First-principles data

- C dangling bond (backed by three Si, a C adatom over a second-layer C) near the interface of SiO2 on the polar faces of 4H-SiC, 0.4 Å into the amorphous SiO2 from interface 1, the Si face, (0001), of 4H-SiC against SiO2: r2SCAN (remark: one site in one model; shallow levels aren't counted) stable charge with the Fermi level at the VBM of 4H-SiC 1 e, stable charge with the Fermi level at the CBM of 4H-SiC 0.00 e